Calculated properties

formula & case & method & remark & core-level Mo 3d5/2 binding-energy shift (relative to Mo bonded to 6 C in gaseous hexacarbonylmolybdenum) [eV] & initial-state part of the Mo 3d5/2 shift (relative to Mo bonded to 6 C in gaseous hexacarbonylmolybdenum) [eV] & final-state (screening) part of the Mo 3d5/2 shift (relative to Mo bonded to 6 C in gaseous hexacarbonylmolybdenum) [eV] \\
\hline
bare a-InGaZnO$_{4}$ & Mo atom (bonded to 6 C) of intact adsorbed Mo(CO)6, surface coverage 0.86 nm⁻² & r2SCAN ΔSCF on r2SCAN+rVV10 geometries & not checked against measurements; one small patch, and a learned potential made the glass; less sure for a transition metal in a compound & -0.17 & 0.77 & -0.94 \\